SrBa5O6 in C2/m was studied in r2SCAN, for its lowest face, where its E_surf equals 0.41 J m-2 and its surface ionization energy equals 3.19 eV.

Within r2SCAN, for its lowest face, SnTa3S6 in P63/mcm is found to have an E_surf of 0.17 J m-2 and a work function of 4.21 eV.

Within r2SCAN+rVV10, for its lowest face, AgAsS2 in R-3 is found to have an E_surf of 0.33 J m-2 and a surface ionization energy of 5.28 eV.

Bi4Sc5Te in I4/m was studied in r2SCAN+rVV10, for its lowest face, where its E_surf equals 0.62 J m-2 and its work function equals 3.87 eV.

Within r2SCAN, for its lowest face, AlZr2Ge in P2_1/m is found to have an E_surf of 1.66 J m-2 and a work function of 4.26 eV.

AlB2-type titanium diboride was studied in r2SCAN, for its lowest face, where its E_surf equals 3.24 J m-2 and its work function equals 4.52 eV. In the lab, it shows a work function of 4.1 eV (298 K).

Sc3RbS4 in P6_3/mmc was studied in r2SCAN, for its lowest face, where its E_surf equals 0.46 J m-2 and its work function equals 2.17 eV.

Within r2SCAN+rVV10, for its lowest face, Zr2PSe2 in R-3m is found to have an E_surf of 0.19 J m-2 and a work function of 5.46 eV.

Hf4ScN4 in I4/m was studied in r2SCAN, for its lowest face, where its E_surf equals 1.65 J m-2 and its work function equals 2.54 eV.

ZrY4N5 in C2/m was studied in r2SCAN, for its lowest face, where its E_surf equals 1.21 J m-2 and its work function equals 1.86 eV.

BaSi in Cmcm was studied in r2SCAN+rVV10, for its lowest face, where its E_surf equals 0.40 J m-2 and its work function equals 1.74 eV.

Within r2SCAN, for its lowest face, ZnGa2GeN4 in Pmn21 is found to have an E_surf of 1.68 J m-2 and a surface ionization energy of 5.91 eV.